Eu2NiPdZn2Al4 in Amm2, no. 38
functional: r2SCAN+SOC
remark: doubtful: it includes the strain energy of another functional's geometry
E_mix (ref. EuNiZnAl2 and EuPdZnAl2, both I4mm): -0.173 meV/atom